First-principles data

The etch step (*Si)2(*SiH)Si(NH2) + HF(g) → (*Si)2SiF(NH2) + *SiH2 (HF breaking the Si-Si dimer bond) on Si(100)-(2×1), with one NH2 and one H on each dimer, and every NH2 on the same side of the row (1.18 nm² cell) was studied in transition-state theory on RPBE//r²SCAN+rVV10 (remark: r2SCAN+rVV10 missed its lab check on barriers; a higher saddle may lie on the way), where its log10 of the rate of crossing the barrier in s⁻¹ (from the gas at 1 Torr, per free site, 250 °C) equals -8.6, its log10 of the rate of crossing the barrier in s⁻¹ (from the gas at 1 Torr, per free site, 600 °C) equals -3.7, its log10 of the rate constant of crossing the barrier in s⁻¹ (from the adsorbed state, 25 °C) equals -14.9, its log10 of the rate constant of crossing the barrier in s⁻¹ (from the adsorbed state, 250 °C) equals -2.6 and its log10 of the rate constant of crossing the barrier in s⁻¹ (from the adsorbed state, 600 °C) equals 4.0.

The etch step (*N)2SiF2 + COF2(g) → (*N)SiF3 + *N(COF) (COF2 breaking the Si-N back bond; once the site has reacted with 1 HF; the site also has a dative bond to *NH2) on β-Si3N4(0001) with 6.0 NH2 and 6.0 NH per nm² (1.50 nm² cell) was studied in transition-state theory on HSE06-D3(BJ)//r²SCAN+rVV10 (remark: r2SCAN+rVV10 missed its lab check on barriers), where its log10 of the rate of crossing the barrier in s⁻¹ (from the gas at 1 Torr, per free site, 25 °C) equals -17.7, its log10 of the rate of crossing the barrier in s⁻¹ (from the gas at 1 Torr, per free site, 250 °C) equals -10.2, its log10 of the rate of crossing the barrier in s⁻¹ (from the gas at 1 Torr, per free site, 600 °C) equals -5.9, its log10 of the rate constant of crossing the barrier in s⁻¹ (from the adsorbed state, 25 °C) equals -12.5, its log10 of the rate constant of crossing the barrier in s⁻¹ (from the adsorbed state, 250 °C) equals -2.5 and its log10 of the rate constant of crossing the barrier in s⁻¹ (from the adsorbed state, 600 °C) equals 2.8.

Within transition-state theory on HSE06-D3(BJ)//r²SCAN+rVV10 with a ωB97M-V cluster correction, the etch step (*Ge)3GeH + HCl(g) → (*Ge)2GeHCl + *GeH (HCl breaking the Ge-Ge back bond) on Ge(111), with one H on each top Ge atom (1.25 nm² cell) (remark: r2SCAN+rVV10 missed its lab check on barriers) is found to have a log10 of the rate of crossing the barrier in s⁻¹ (from the gas at 1 Torr, per free site, 25 °C) of -27.8, a log10 of the rate of crossing the barrier in s⁻¹ (from the gas at 1 Torr, per free site, 250 °C) of -14.5, a log10 of the rate of crossing the barrier in s⁻¹ (from the gas at 1 Torr, per free site, 600 °C) of -7.3 and a log10 of the rate constant of crossing the barrier in s⁻¹ (from the adsorbed state, 25 °C) of -21.0.

The etch step NF3(g) → F (on 1 Al) + NF2 (on 1 O) (NF3 breaking its N-F bond) on clean (0001) facet of α-Al2O3 (in-plane supercell area: 1.37 nm2) was studied in transition-state theory on RPBE//r²SCAN+rVV10 (remark: not checked against measurements; a lower path may exist), where its log10 of the rate of crossing the barrier in s⁻¹ (from the gas at 1 Torr, per free site, 25 °C) equals -2.2, its log10 of the rate of crossing the barrier in s⁻¹ (from the gas at 1 Torr, per free site, 250 °C) equals -0.3 and its log10 of the rate of crossing the barrier in s⁻¹ (from the gas at 1 Torr, per free site, 600 °C) equals 0.9.

Within transition-state theory on RPBE//r²SCAN+rVV10, the reaction Si2H6(g) → Si2H5* + H* (dissociative adsorption; Si2H5 goes to the Ge atom and H to the Ga atom) at the two atoms of one dimer (bare Ge and bare Ga) on clean Ge(001)-2×1 (2.56 nm² cell) (remark: r2SCAN+rVV10 missed its lab check on barriers) is found to have a log10 of the rate of crossing the barrier in s⁻¹ (from the gas at 1 Torr, per free site, 300 °C) of -6.0, a log10 of the rate of crossing the barrier in s⁻¹ (from the gas at 1 Torr, per free site, 400 °C) of -4.8 and a log10 of the rate of crossing the barrier in s⁻¹ (from the gas at 1 Torr, per free site, 500 °C) of -3.9.

The reaction SiF4(g) → SiF3* + F* (dissociative adsorption; SiF3 goes to the C atom and F to the Si atom) at an atom of a step's edge and a top atom bonded to it (bare C and bare Si) on otherwise hydrogen-covered (0001) face of 4H-SiC with bilayer steps (2.62 nm² simulation cell) was studied in transition-state theory on ωB97M-V//r²SCAN+rVV10 (remark: r2SCAN+rVV10 missed its lab check on barriers), where its log10 of the rate of crossing the barrier in s⁻¹ (from the gas at 1 Torr, per free site, 1100 °C) equals 3.1, its log10 of the rate of crossing the barrier in s⁻¹ (from the gas at 1 Torr, per free site, 1350 °C) equals 3.0, its log10 of the rate of crossing the barrier in s⁻¹ (from the gas at 1 Torr, per free site, 1600 °C) equals 3.0 and its log10 of the rate constant of crossing the barrier in s⁻¹ (from the adsorbed state, 1100 °C) equals 11.5.

The ligand transfer F* + SiHCl(CH3)2 → H* + SiFCl(CH3)2, which hands H to a top Zn atom (originally bonded to 4 F and 1 O) on fluorinated ZnO(10-10) in the wurtzite structure, 11.9×10¹⁴ F/cm² (in-plane supercell area: 1.34 nm2) was studied in transition-state theory on HSE06-D3(BJ)//r²SCAN+rVV10 (remark: r2SCAN+rVV10 missed its lab check on barriers; other bonds change too; the surface is metastable, as it has a lower form), where its log10 of the rate of crossing the barrier in s⁻¹ (from the gas at 1 Torr, per free site, 150 °C) equals -0.2, its log10 of the rate of crossing the barrier in s⁻¹ (from the gas at 1 Torr, per free site, 250 °C) equals -0.1, its log10 of the rate of crossing the barrier in s⁻¹ (from the gas at 1 Torr, per free site, 350 °C) equals 0.0, its log10 of the rate constant of crossing the barrier in s⁻¹ (from the adsorbed state, 150 °C) equals 5.4, its log10 of the rate constant of crossing the barrier in s⁻¹ (from the adsorbed state, 250 °C) equals 6.7 and its log10 of the rate constant of crossing the barrier in s⁻¹ (from the adsorbed state, 350 °C) equals 7.6.

Within transition-state theory on HSE06-D3(BJ)//r²SCAN+rVV10 with a CCSD(T) cluster correction, the etch step (*O)SiF3 + FNO(g) → *ONO + SiF4(g) (FNO breaking the last Si-O back bond; once the site has reacted with 2 HF) on F-terminated α-cristobalite SiO2(101) (4.9 F nm⁻²) (lateral cell size: 1.63 nm²) (remark: r2SCAN+rVV10 missed its lab check on barriers; a lower path may exist) is found to have a log10 of the rate of crossing the barrier in s⁻¹ (from the gas at 1 Torr, per free site, 25 °C) of -5.9, a log10 of the rate of crossing the barrier in s⁻¹ (from the gas at 1 Torr, per free site, 250 °C) of -3.2, a log10 of the rate of crossing the barrier in s⁻¹ (from the gas at 1 Torr, per free site, 600 °C) of -1.6, a log10 of the rate constant of crossing the barrier in s⁻¹ (from the adsorbed state, 25 °C) of -1.6, a log10 of the rate constant of crossing the barrier in s⁻¹ (from the adsorbed state, 250 °C) of 3.7 and a log10 of the rate constant of crossing the barrier in s⁻¹ (from the adsorbed state, 600 °C) of 6.6.

Within transition-state theory on HSE06-D3(BJ)//r²SCAN+rVV10, the reaction SiCl2(g) + Cl* → SiCl3* (insertion in a surface bond) at a surface Ge atom next to Si on chlorine-covered silicon (001) 2×1 surface (2.36 nm² simulation cell) (remark: not checked against measurements) is found to have a log10 of the rate of crossing the barrier in s⁻¹ (from the gas at 1 Torr, per free site, 400 °C) of 2.0, a log10 of the rate of crossing the barrier in s⁻¹ (from the gas at 1 Torr, per free site, 600 °C) of 1.9, a log10 of the rate of crossing the barrier in s⁻¹ (from the gas at 1 Torr, per free site, 800 °C) of 1.8, a log10 of the rate of crossing the barrier in s⁻¹ (from the gas at 1 Torr, per free site, 1000 °C) of 1.8, a log10 of the rate constant of crossing the barrier in s⁻¹ (from the adsorbed state, 400 °C) of 10.1 and a log10 of the rate constant of crossing the barrier in s⁻¹ (from the adsorbed state, 600 °C) of 10.5.

The reaction MoO2Cl2 → MoOCl2* + O* (dissociative adsorption) on clean Pt(111) (1.07 nm² simulation cell) was studied in transition-state theory on RPBE//r²SCAN+rVV10 (remark: r2SCAN+rVV10 missed its lab check on barriers; its electronic state is in doubt; other bonds change too), where its log10 of the rate of crossing the barrier in s⁻¹ (from the gas at 1 Torr, per free site, 100 °C) equals -21.3, its log10 of the rate of crossing the barrier in s⁻¹ (from the gas at 1 Torr, per free site, 200 °C) equals -16.8, its log10 of the rate of crossing the barrier in s⁻¹ (from the gas at 1 Torr, per free site, 300 °C) equals -13.8 and its log10 of the rate of crossing the barrier in s⁻¹ (from the gas at 1 Torr, per free site, 400 °C) equals -11.7.